Calculated properties

| Formula | Space group | Case | Theory | Vacancy-mediated Cs migration barrier (MLIP) [eV] | Cs vacancy migration barrier for 3D diffusion (machine-learning potential) [eV] |
|---|---|---|---|---|---|
| ThCr3Cs2O12 | R3 | ion: Cs, by: vacancy | the learned potential PET-MAD (on structures that it relaxed and DFT didn't) | 0.71 | 0.71 |